Computed values

At the GGA-PBEsol level, monoclinic Y₂SnTe₄ [C2/m] shows a bulk modulus K of 32 GPa.

At the HSE level, LaYGaGe [Amm2] shows a bulk modulus K of 68 GPa.

According to r2SCAN+rVV10, Sn2W2S3Se5 [Pm] has a bulk modulus K of 38 GPa.

According to GGA-PBEsol, monoclinic Ba₂Bi₂O₂Se₃ [C2/m] has a bulk modulus K of 42 GPa.